HSE06 hybrid DFT predicts that Cs2BeO2 (space group C2/m) has a shortest distance between two atoms of 1.503 Å. MACE-MPA-0 (machine-learned potential) predicts that Sb substituting for Si (4-fold site) in Ca2Rh4AlSi3 (space group C222) (1 in 9) has a substitution energy of 0.49 eV. r2SCAN meta-GGA gives an arsenic-for-selenium substitution (site 2 of 4) in Cd5MgSe6 (space group R3, no. 146) (on 1 of 12 sublattice sites) a lattice constant a of 7.446 Å, a lattice constant c of 21.30 Å, a mean distance from the doped site to its 4 nearest neighbours of 2.602 Å and a change in volume per atom of -0.118 %. HSE06 hybrid DFT gives a ruthenium-for-cobalt substitution in Co2La5Sn (space group Fmmm, no. 69) (on 1 of 8 sublattice sites) (remark: doubtful: it includes the strain energy of another functional's geometry) a substitution energy of -1.49 eV. r2SCAN meta-GGA gives a lead-for-silicon substitution in ringwoodite (Mg2O4Si) (on 1 of 8 sublattice sites) a lattice constant a of 8.152 Å, a mean distance from the doped site to its 4 nearest neighbours of 2.037 Å and a change in volume per atom of 3.405 %. WC predicts that the Al4CdSSb4(11-20) surface (space group R3m, no. 160) (slab thickness = 8.7 Å) has an electron affinity of 3.88 eV. SCAN predicts that CdGeK2S3Se (space group Cm, no. 8) has a mean electron effective mass of 0.58 electron masses. HSE06 hybrid DFT predicts that a rhodium-for-germanium substitution in Cu2GeS3 (space group Imm2, no. 44) (on 1 of 5 sublattice sites) has a density of states within about 0.4 eV of the Fermi level of 0.138 states/eV per atom. DFT (PBEsol) gives Co4Ga3Sn (space group R-3m) a density of states within about 0.4 eV of the Fermi level of 0.580 states/eV per atom, a spin polarisation near the Fermi level of 10.48 % and a largest spin moment on one atom of 0.595 μB. r2SCAN meta-GGA predicts that the neutral chlorine self-interstitial in BaCl4Zn (space group Pbcn, no. 60) (24-atom supercell, elemental reference states) has a formation energy of 0.85 eV. HISS gives Ge5PbRh8Si2 (space group Pm, no. 6) (long dopant–dopant distance) a density of states within about 0.4 eV of the Fermi level of 0.332 states/eV per atom. r2SCAN meta-GGA predicts that the (101) surface of YV2Al4 (space group I4/mmm) (12.3 Å film) has a density of states within about 0.2 eV of the Fermi level of 0.819 states/eV per atom. r2SCAN meta-GGA predicts that a neutral strontium-on-calcium antisite defect in AlCa2Sr (space group P4/mmm, no. 123) (calculated in a cell of 32 atoms) has a mean outward shift of the defect site's first shell of neighbours of 0.066 Å and a largest shift of a host atom of 0.185 Å. DFT (PBEsol) predicts that a tin-for-iron substitution in epsilon-FeSi (space group P213, no. 198) (12.5% Sn substitution) has a net spin moment of the cell of 1.935 μB and a largest spin moment on one atom of 0.438 μB. r²SCAN+rVV10 gives Mo3Ti2 (space group C2/m, no. 12) (remark: doubtful: it includes the strain energy of another functional's geometry) a formation energy of -0.07 eV per atom. DFT (PBEsol) predicts that the Ba5MgSr4(110) surface (space group P4/mmm, no. 123) (slab thickness = 6.1 Å) has a surface energy of 0.37 J/m². DFT (PBEsol) gives the neutral fluorine interstitial in AlAsInP (space group I212121, no. 24) (32-atom supercell, elemental reference states) a formation energy of -2.13 eV. r²SCAN+SOC predicts that Pd substituting for Ag in Sr6AgCu (space group P-31c) (1 in 4) has a density of states within about 0.4 eV of the Fermi level of 0.861 states/eV per atom. r2SCAN meta-GGA gives the IrMoTi3(001) surface (space group Cmcm, no. 63) (slab thickness = 4.4 Å) a density of states within about 0.2 eV of the Fermi level of 0.829 states/eV per atom. HISS predicts that a neutral indium-on-selenium antisite defect in In3Se2 (space group Fdd2, no. 43) (calculated in a cell of 30 atoms) has a density of states within about 0.4 eV of the Fermi level of 0.216 states/eV per atom. HSE06 hybrid DFT gives Al3N4Ti (space group I4/mmm, no. 139) a theoretical band gap of 0.00 eV. PET-OMat-S (machine-learned potential) predicts that a neutral indium-on-cobalt antisite defect (9-fold site) in Co2In4La3 (space group P3, no. 143) (27-atom supercell, elemental reference states) has a formation energy of 0.17 eV. HSEsol predicts that the ε-Fe2N-type CW2(11-20) surface (slab thickness = 7.8 Å) has a work function of 3.91 eV. In the lab, CW2 (phase not stated) shows a work function of 4.58 eV (Richardson constant 190 A/cm2K2). DFT (PBEsol) predicts that the KNO2(001) surface (space group P21/c, no. 14) (slab thickness = 6.7 Å) has a surface energy of 0.10 J/m². HSE06 hybrid DFT gives the Ba2MgSr8(110) surface (space group C2/m, no. 12) (slab thickness = 6.1 Å) a density of states within about 0.2 eV of the Fermi level of 1.145 states/eV per atom. optPBE-vdW predicts that the Ag2SrTe2(001) surface (space group C2/c, no. 15) (slab thickness = 10.1 Å) has an electron affinity of 3.45 eV. HISS gives an isolated sheet of MoO4Zn a theoretical widest gap near the Fermi level of 5.178 eV and a theoretical gap between filled and empty levels of 5.178 eV. r2SCAN meta-GGA gives the ScSe2(001) surface (space group C2/m, no. 12) (slab thickness = 5.2 Å) an ionization potential of 5.57 eV. HSE06 hybrid DFT predicts that an aluminum-for-tin substitution in O5SnW (space group C2, no. 5) (on 1 of 4 sublattice sites) has a theoretical gap between filled and empty levels of 2.042 eV, a net spin moment of the cell of 1 μB and a largest spin moment on one atom of 0.745 μB. OFR2 predicts that a neutral missing titanium atom (site 2 of 3) in NbO8Ti3 (space group Pmm2, no. 25) (calculated in a cell of 24 atoms) (remark: doubtful: a missing or small moment may come from starting with too little spin, or none) has a density of states within about 0.4 eV of the Fermi level of 0.679 states/eV per atom. DFT (PBEsol) gives PSbSnZn (space group Cc, no. 9) (remark: without LO-TO splitting) a highest zone-center phonon frequency of 331 cm⁻¹. r2SCAN meta-GGA predicts that Gd2O7Si2 (space group P21/c, no. 14) has a largest spin moment on one atom of 6.921 μB.